{"compound": "short-circuited Mo(110)/Hf0.5Zr0.5O2(001)/Mo(110) capacitor with a polar Pca2_1 film", "system": "ordered-alloy slab of 8 cation planes, bcc Mo strained to fit the slab, abrupt single-domain approximation, polarization with respect to cubic fluorite, 1/2 O introduced per terminating cation at the upper interface", "method": "r²SCAN+rVV10", "remark": "not checked against measurements", "difference in average electron barrier height of the two interfaces (polarization up minus down) [eV]": 0.13}
{"compound": "a shorted capacitor of polar (Pca21) Hf0.5Zr0.5O2 (001) between Ti-ended TiN(111) electrodes", "system": "8 cation planes thick, ordered alloy, rock-salt TiN strained to fit the film, abrupt single-domain model, polarization counted from cubic fluorite, with Ti in place of all the outermost cations at its top interface", "method": "TASK on r²SCAN+rVV10 geometries", "remark": "not checked against measurements; sensitive to spin; electrons in the film probably pin an interface's barrier", "difference in average electron barrier height of the two interfaces (polarization up minus down) [eV]": -0.15}